compound & symmetry & system & functional & remark & E$_{vac}$ − E$_F$ [eV] \\
\hline
Mg2Y3Sc & P4/mmm & (101) surface, 13.9 Å film & DFT-PBEsol & doubtful: the cells may differ in a second way, such as a distortion that only some of them made, so their differences needn't come from the stated change & 3.3 \\